First-principles data

Formula	Space group	Functional	Remark	Highest magnetic moment on any atom [Bohr magnetons]	Js [T]	Energy of the lowest non-ferromagnetic order relative to the ferromagnetic state [meV per magnetic atom]
Tl4Cu11Sn3O18	C2/m, No. 12	r2SCAN+U+rVV10	the magnetic order is undecided	0.65	0.07	-4
NiV2O6	Pmma, No. 51	r2SCAN+U	the magnetic order is undecided	1.68	0.20	0.0